Within transition-state theory on rev-vdW-DF2//r²SCAN+rVV10, Mo(CO)6 adsorbed on a full inhibitor layer of aniline (bound by aniline → C6H6N* + ½ H2; 2.7 per nm²) on pristine W(110) (1.48 nm² cell, gas at 10 Pa) (remark: not checked against measurements; with estimated vibrations) is found to have a log10 of the fractional coverage of physisorbed or chemisorbed intact molecules in equilibrium with the gas at 250 °C, not counting reactions of -8.6. HfCl4 adsorbed on a full inhibitor layer of (dimethylamino)trimethylsilane (bound by SiMe3(NMe2) + H* → SiC3H9* + C2H7N; 3.1 per nm²), less one molecule per cell, on monoclinic HfO2(-111) hydroxylated to 2.3 OH/nm² at terminal sites and 2.3 OH/nm² at bridging sites (1.31 nm² cell, gas at 10 Pa) was studied in transition-state theory on rev-vdW-DF2//r²SCAN+rVV10 (remark: not checked against measurements; the reference layer relaxed to a lower form; with estimated vibrations), where its log10 of the fractional coverage of physisorbed or chemisorbed intact molecules in equilibrium with the gas at 250 °C, not counting reactions equals 0.0. Within transition-state theory on rev-vdW-DF2//r²SCAN+rVV10, diethylzinc adsorbed on a full inhibitor layer of aniline (bound by aniline → C6H6N* + ½ H2; 4.5 per nm²), less one molecule per cell, on bare TiN(100) (1.78 nm² cell, gas at 10 Pa) (remark: not checked against measurements; its electronic state is in doubt; with estimated vibrations) is found to have a log10 of the fractional coverage of physisorbed or chemisorbed intact molecules in equilibrium with the gas at 250 °C, not counting reactions of -6.9. MoOCl4 adsorbed on α-cristobalite SiO2(101) with 4.9 Cl per nm² (1.63 nm² cell, gas at 10 Pa) was studied in transition-state theory on r²SCAN+rVV10 (remark: not checked against measurements), where its log10 of the fractional coverage of physisorbed or chemisorbed intact molecules in equilibrium with the gas at 250 °C, not counting reactions equals -9.0.